Calculated properties

| Formula | Space group | System | Method | Remark | Result |
|---|---|---|---|---|---|
| Sr$_{3}$P$_{2}$O$_{2}$S$_{6}$ | P$\bar{3}$m1, no. 164 | - | DFT-r2SCAN | has imaginary modes | electronic permittivity 4.03; refractive index 2.01; birefringence 0.143; reflectance below the gap 0.112; electronic polarisability 35.3 Å³ per formula unit; highest polar longitudinal frequency 1146 cm-1 |
| Ca$_{3}$(SeO$_{4}$)(TeO$_{3}$)$_{2}$ | P2$_{1}$, no. 4 | - | DFT-r2SCAN | signs depend on the cell's orientation | piezoelectric stress coefficient (e34) 0.09 C/m²; piezoelectric stress coefficient (e36) 0.00 C/m² |
| MnPtGeO$_{6}$ | P$\bar{3}$1c, no. 163 | at 600 kelvin | r2SCAN+U | - | frequency below which heat is carried in 100 nm grains (50%) 104 cm-1; frequency below which heat is carried in 100 nm grains (90%) 295 cm-1 |
| Ba2InO3F | P4/nmm | - | DFT-r2SCAN | - | rms displacement at 298 K (F, c) 0.117 Å; rms displacement at 298 K (F, perpendicular to c) 0.181 Å |